{"formula": "amorphous InGaZnO4 with a low mass density of 4.75 g cm⁻³", "case": "O atom (bonded to 3 In at 2.09 to 2.11 Å), defect-free, quenched sample 2", "xc": "r2SCAN with semicore states", "remark": "such values missed their lab check; a learned potential made the glass", "¹⁷O C_Q [MHz]": 4.18}